Relaxed structures from a DFT study of interstitial H near the interface of pseudomorphic Al0.25Ga0.75As on GaAs(001)

They can include metastable forms and reference structures, such as a clean host or a free molecule. Learned potentials proposed many of the starting structures, and made any amorphous part.

A periodic cell (Al24As192Ga168H, charge -1), relaxed in HSE06:
385
Lattice="11.3359 11.3359 0 -11.3359 11.3359 0 0 0 34.0223" pbc="T T T"
As 1.415 1.416 0.693
As -1.416 4.253 0.694
As 4.252 4.252 0.693
As -4.253 7.084 0.694
As 1.415 7.084 0.694
As 7.083 7.084 0.693
As -7.084 9.921 0.693
As -1.417 9.921 0.694
As 4.252 9.92 0.694
As 9.921 9.921 0.693
As -4.254 12.752 0.693
As 1.414 12.752 0.694
As 7.084 12.752 0.694
As -1.417 15.589 0.693
As 4.252 15.59 0.694
As 1.415 18.421 0.693
Ga 0 2.834 2.114
Ga -2.835 5.668 2.114
Ga 2.833 5.667 2.113
Ga -5.669 8.503 2.114
Ga -0.001 8.502 2.113
Ga 5.667 8.501 2.113
Ga -8.503 11.336 2.114
Ga -2.836 11.336 2.113
Ga 2.833 11.336 2.113
Ga 8.502 11.336 2.113
Ga -5.669 14.17 2.113
Ga -0.002 14.17 2.113
Ga 5.668 14.171 2.113
Ga -2.835 17.004 2.113
Ga 2.833 17.005 2.113
Ga 0 19.838 2.114
As -1.416 1.416 3.531
As -4.252 4.252 3.531
As 1.416 4.251 3.531
As -7.086 7.085 3.531
As -1.417 7.084 3.531
As 4.251 7.083 3.53
As -9.92 9.92 3.531
As -4.253 9.92 3.531
As 1.415 9.919 3.53
As 7.084 9.919 3.529
As -7.085 12.752 3.531
As -1.418 12.753 3.53
As 4.251 12.752 3.53
As -4.253 15.587 3.53
As 1.415 15.589 3.529
As -1.417 18.42 3.53
Ga -2.835 2.833 4.948
Ga 2.833 2.834 4.949
Ga -5.669 5.668 4.949
Ga -0.001 5.668 4.949
Ga 5.666 5.667 4.95
Ga -8.503 8.502 4.949
Ga -2.835 8.502 4.948
Ga 2.833 8.501 4.947
Ga 8.501 8.502 4.948
Ga -0.002 11.336 4.948
Ga 5.668 11.336 4.947
Ga -2.836 14.169 4.949
Ga 2.832 14.171 4.946
Ga -0.001 17.004 4.949
Ga -0.001 0 4.951
Ga -5.669 11.336 4.951
As 1.416 1.417 6.367
As -1.418 4.25 6.365
As 4.25 4.25 6.366
As -4.253 7.085 6.365
As 1.417 7.085 6.365
As 7.084 7.085 6.364
As -7.087 9.919 6.367
As -1.419 9.919 6.365
As 4.251 9.917 6.362
As 9.918 9.918 6.366
As -4.252 12.753 6.367
As 1.415 12.754 6.362
As 7.084 12.752 6.364
As -1.419 15.587 6.364
As 4.249 15.587 6.364
As 1.415 18.421 6.366
Ga -0.001 2.834 7.786
Ga -2.835 5.668 7.782
Ga 2.832 5.667 7.785
Ga -5.669 8.502 7.786
Ga -0.001 8.502 7.783
Ga 5.667 8.501 7.783
Ga -8.503 11.336 7.788
Ga -2.836 11.335 7.786
Ga 2.833 11.336 7.776
Ga 8.5 11.335 7.785
Ga -5.67 14.169 7.787
Ga -0.002 14.17 7.783
Ga 5.666 14.169 7.782
Ga -2.836 17.003 7.784
Ga 2.832 17.003 7.785
Ga -0.001 19.837 7.786
As 1.416 4.25 9.201
As -1.418 7.084 9.197
As 4.251 7.085 9.2
As -4.253 9.919 9.201
As 1.418 9.921 9.193
As 7.083 9.916 9.2
As -7.087 12.752 9.203
As -1.418 12.753 9.2
As 4.248 12.751 9.193
As 9.916 12.752 9.2
As -4.252 15.587 9.201
As 1.414 15.586 9.2
As 7.083 15.586 9.197
As -1.419 18.419 9.201
As 4.249 18.419 9.2
As 1.415 21.254 9.203
Ga -2.837 2.834 10.618
Ga 2.832 2.833 10.625
Ga -5.668 5.666 10.618
Ga -0.002 5.668 10.619
Ga 5.666 5.667 10.622
Ga -2.835 8.5 10.619
Ga 2.833 8.506 10.615
Ga 8.5 8.499 10.623
Ga -5.67 11.335 10.625
Ga 0.003 11.336 10.615
Ga 5.662 11.335 10.615
Ga 11.332 11.335 10.622
Ga -2.836 14.169 10.622
Ga 2.832 14.165 10.615
Ga -0.004 17.003 10.623
Ga 2.832 19.835 10.622
As 1.411 1.416 12.036
As -1.42 4.25 12.033
As 4.25 4.253 12.036
As -4.253 7.083 12.033
As 1.415 7.091 12.027
As 7.083 7.082 12.039
As -7.087 9.914 12.036
As -1.411 9.918 12.027
As 4.25 9.919 12.035
As 9.916 9.916 12.037
As -4.25 12.752 12.036
As 1.416 12.753 12.035
As 7.077 12.752 12.028
As -1.421 15.586 12.039
As 4.25 15.58 12.028
As 1.413 18.419 12.037
Ga 2.826 5.674 13.449
Ga -2.829 11.329 13.448
Ga 8.492 11.337 13.447
Ga 2.834 16.995 13.447
Ga 0.002 2.842 13.459
Ga -2.835 5.668 13.454
Ga -5.661 8.505 13.459
Ga -0.002 8.501 13.454
Ga 5.666 8.502 13.459
Ga -8.503 11.336 13.454
Ga 2.832 11.335 13.456
Ga -5.677 14.162 13.458
Ga -0.001 14.17 13.459
Ga 5.666 14.169 13.454
Ga -2.841 16.998 13.466
Ga -0.001 19.838 13.462
As 1.426 4.257 14.862
As -1.418 7.085 14.871
As 4.249 7.084 14.87
As -4.244 9.929 14.861
As 1.415 9.918 14.872
As 7.086 9.917 14.873
As -7.092 12.747 14.866
As -1.419 12.752 14.87
As 4.249 12.752 14.872
As 9.906 12.753 14.856
As -4.259 15.58 14.879
As 1.414 15.59 14.874
As 7.083 15.586 14.869
As -1.421 18.418 14.875
As 4.249 18.409 14.856
As 1.415 21.253 14.875
Ga 0.004 5.662 16.279
Ga 5.658 5.665 16.3
Ga -2.841 8.506 16.281
Ga 2.832 8.498 16.292
Ga -5.687 11.328 16.308
Ga -0.004 11.335 16.29
Ga 5.668 11.335 16.291
Ga 11.297 11.32 16.28
Ga -8.51 14.15 16.31
Ga -2.838 14.161 16.302
Ga 2.832 14.172 16.292
Ga 8.501 14.169 16.289
Ga -0.003 17.006 16.302
Ga 5.665 17.004 16.288
Ga -2.834 19.836 16.302
Ga 2.817 19.8 16.283
As 1.314 1.453 17.667
As -1.423 4.258 17.704
As 4.245 4.255 17.713
As -4.246 7.078 17.704
As 1.412 7.082 17.706
As -7.048 9.818 17.666
As -1.419 9.916 17.706
As 4.251 9.918 17.708
As -4.249 12.747 17.713
As 1.413 12.753 17.707
As 7.083 12.752 17.707
As -1.421 15.588 17.709
As 4.249 15.589 17.708
As -4.252 18.417 17.709
As 1.395 18.425 17.724
As -1.415 21.237 17.721
H -7.131 12.709 17.757
Ga -8.095 11.744 18.72
Ga -0.034 2.838 19.14
Ga -2.835 5.668 19.119
Ga 2.835 5.67 19.123
Ga -5.666 8.467 19.141
Ga -0.004 8.499 19.122
Ga 5.671 8.5 19.128
Ga -2.833 11.339 19.124
Ga 2.833 11.336 19.124
Ga 8.509 11.337 19.122
Ga -5.684 14.155 19.136
Ga -0.003 14.173 19.128
Ga 5.668 14.173 19.124
Ga -2.818 17.021 19.138
Ga 2.834 17.015 19.123
Ga 0.064 19.908 19.193
As -9.784 10.061 20.415
As 1.414 4.249 20.544
As -4.252 4.254 20.546
As -1.418 7.083 20.546
As 4.252 7.084 20.549
As -4.258 9.921 20.543
As 1.413 9.92 20.544
As 7.087 9.92 20.545
As -1.416 12.753 20.55
As 4.252 12.752 20.544
As -4.24 15.603 20.536
As 1.414 15.593 20.544
As -1.394 18.441 20.539
As 9.921 12.736 20.564
As -7.044 12.794 20.649
As 4.235 18.422 20.567
Ga -8.568 8.566 21.902
Al 0.057 22.611 21.902
Ga 2.818 2.845 21.997
Al 0.001 5.665 21.956
Ga -2.84 8.505 21.956
Ga 2.834 8.502 21.961
Al -5.659 11.323 21.994
Al -0.001 11.337 21.96
Al 5.67 11.335 21.957
Ga -2.837 14.183 21.957
Ga 2.831 14.173 21.957
Ga 8.501 14.163 21.959
Al -5.658 17.003 21.957
Al 0 17.016 21.961
Al 5.66 17.005 21.959
Ga -2.822 19.838 21.961
As 1.396 1.401 23.374
As -1.416 4.251 23.376
As 4.254 4.269 23.388
As -4.256 7.082 23.376
As 1.414 7.083 23.377
As 7.085 7.088 23.377
As -7.096 9.904 23.374
As -1.416 9.921 23.377
As 4.253 9.923 23.377
As -4.239 12.754 23.387
As 1.415 12.752 23.377
As 7.079 12.75 23.379
As -1.411 15.592 23.377
As 4.252 15.587 23.379
As 1.422 18.433 23.363
As -1.401 21.266 23.364
Ga -0.002 2.826 24.791
Ga -2.835 5.668 24.79
Ga 2.837 5.677 24.802
Ga -5.677 8.501 24.791
Ga -0.001 8.502 24.793
Ga 5.671 8.505 24.794
Ga -8.499 11.338 24.784
Ga -2.826 11.341 24.802
Ga 2.834 11.337 24.795
Ga 8.512 11.333 24.784
Ga -5.667 14.172 24.793
Ga 0.001 14.174 24.794
Ga 5.666 14.169 24.796
Ga -2.832 17.007 24.793
Ga 2.83 17.015 24.784
Ga 0 19.838 24.782
As -4.254 4.254 26.215
As 1.413 4.253 26.212
As -1.416 7.082 26.215
As 4.255 7.091 26.222
As -9.921 9.922 26.21
As -4.254 9.92 26.212
As 1.414 9.922 26.216
As 7.087 9.925 26.213
As -7.083 12.752 26.213
As -1.407 12.754 26.222
As 4.252 12.751 26.219
As 9.918 12.751 26.218
As -4.252 15.592 26.216
As 1.418 15.594 26.213
As -1.413 18.422 26.214
As 4.253 18.416 26.218
Ga -2.836 2.834 27.628
Ga 2.834 2.835 27.624
Al -5.669 5.667 27.63
Al 0 5.667 27.627
Al 5.669 5.67 27.63
Ga -8.504 8.504 27.623
Ga -2.836 8.503 27.626
Ga 2.834 8.507 27.632
Ga 8.503 8.503 27.626
Al -11.335 11.335 27.625
Al -5.668 11.337 27.625
Al 0.003 11.337 27.633
Al 5.67 11.336 27.629
Ga -2.833 14.173 27.628
Ga 2.833 14.174 27.628
Al 0 17.006 27.627
As 1.415 1.416 29.044
As -1.416 4.254 29.046
As 4.252 4.254 29.045
As -4.253 7.083 29.046
As 1.414 7.084 29.046
As 7.084 7.085 29.047
As -7.083 9.921 29.043
As -1.415 9.921 29.046
As 4.254 9.924 29.049
As 9.921 9.922 29.046
As -4.253 12.752 29.045
As 1.417 12.753 29.049
As 7.082 12.752 29.048
As -1.414 15.591 29.047
As 4.253 15.589 29.048
As 1.415 18.42 29.045
Ga 0 2.834 30.462
Ga -2.834 5.669 30.463
Ga 2.834 5.668 30.463
Ga -5.669 8.503 30.462
Ga -0.001 8.502 30.464
Ga 5.668 8.503 30.465
Ga -8.502 11.337 30.461
Ga -2.835 11.337 30.463
Ga 2.835 11.339 30.467
Ga 8.502 11.336 30.463
Ga -5.668 14.171 30.462
Ga 0 14.171 30.465
Ga 5.667 14.17 30.466
Ga -2.834 17.005 30.464
Ga 2.833 17.006 30.463
Ga 0 19.839 30.463
As -1.414 1.415 31.885
As -4.253 4.254 31.886
As 1.414 4.254 31.884
As -7.083 7.084 31.885
As -1.415 7.083 31.886
As 4.253 7.083 31.885
As -9.921 9.922 31.884
As -4.254 9.922 31.884
As 1.414 9.922 31.885
As 7.083 9.922 31.886
As -7.083 12.751 31.884
As -1.415 12.751 31.885
As 4.254 12.752 31.889
As -4.254 15.59 31.884
As 1.415 15.591 31.886
As -1.414 18.42 31.885
Al 0 0 33.3
Ga -2.834 2.834 33.298
Ga 2.834 2.834 33.297
Al -5.668 5.669 33.3
Al 0 5.668 33.3
Al 5.668 5.668 33.3
Ga -8.502 8.503 33.298
Ga -2.835 8.503 33.298
Ga 2.833 8.502 33.299
Ga 8.502 8.502 33.299
Al -5.669 11.336 33.299
Al -0.001 11.336 33.3
Al 5.668 11.336 33.302
Ga -2.835 14.171 33.298
Ga 2.833 14.171 33.3
Al -0.001 17.005 33.301
